Calculated properties

Within hybrid DFT (HSE06), Pd2CaGeSi (I4mm, no. 107) is found to have a density of states within about 0.4 eV of the Fermi level of 0.418 states/eV per atom.
Within BLYP, Pb substituting for Mg in MgSc4Ag2Zn (R-3m) (1 in 4) is found to have a density of states within about 0.4 eV of the Fermi level of 1.102 states/eV per atom.
The neutral Rh vacancy (Vac_Rh) in Rh2V3Ta3 (R32, no. 155) (32-atom cell) was studied in r²SCAN+SOC, where its density of states within about 0.4 eV of the Fermi level equals 0.916 states/eV per atom.
Within HISS, PtNi6Ge (P-6m2) is found to have a density of states within about 0.4 eV of the Fermi level of 0.335 states/eV per atom, a spin polarisation near the Fermi level of -31.04 % and a largest spin moment on one atom of 0.909 μB.
Substitutional Au on the Ag site (Au_Ag) in AgTi4C3 (P6_3/mmc, no. 194) (16.7% Au) was studied in DFT (PBEsol), where its density of states within about 0.4 eV of the Fermi level equals 0.457 states/eV per atom.
Substitutional C on the N site (C_N) in InZr3N (Cmcm, no. 63) (1 in 6) was studied in DFT (PBEsol), where its density of states within about 0.4 eV of the Fermi level equals 0.615 states/eV per atom.
SnSi5 (P3m1, no. 156) was studied in DFT (r2SCAN), where its density of states within about 0.4 eV of the Fermi level equals 0.083 states/eV per atom.
Al5Au7 (C2/m, no. 12) was studied in r²SCAN+SOC, where its density of states within about 0.4 eV of the Fermi level equals 0.259 states/eV per atom.
The neutral Y vacancy (V_Y) (next to 4 Sc and 8 Y) in ScY2Mg (P4mm, no. 99) (32-atom cell) was studied in OFR2, where its density of states within about 0.4 eV of the Fermi level equals 1.448 states/eV per atom.
Within r²SCAN+D3(BJ)+SOC, TiZr2HfN4 (P4mm, no. 99) is found to have a density of states within about 0.4 eV of the Fermi level of 0.367 states/eV per atom.
Within HSE12s, Rh2NbTa5 (P-4m2, no. 115) is found to have a density of states within about 0.4 eV of the Fermi level of 0.494 states/eV per atom.
Within DFT (PBEsol), substitutional Bi on the Mn site (Bi_Mn) (12-fold site) in Mn4N (Pm-3m, no. 221) (12.5% Bi) (remark: doubtful) is found to have a density of states within about 0.4 eV of the Fermi level of 0.853 states/eV per atom, a spin polarisation near the Fermi level of 24.80 %, a net spin moment of the cell of 0.123 μB and a largest spin moment on one atom of 3.399 μB.